Simulation summary

Task: estimate the r2SCAN+rVV10 result for an F atom (in F4S, which has no bond to the surface; bonded to S; accepting an H bond from O; one of 2 alike) of reacted SF6 (split into F4S (with no bond to the surface) and 2 × F (on Ti)) on fully oxygen-covered TiN(111), with the O adatoms extending the N sublattice and a third of them carrying H (coverage 1.08 × 10¹⁴ cm⁻²) (remark: an idealized termination; other products may be lower).
Answer: bond length F-S 1.76 Å, hydrogen-bond length from H to its acceptor (accepted from O) 1.76 Å and height above the adsorbate-free surface's top heavy atom 2.5 Å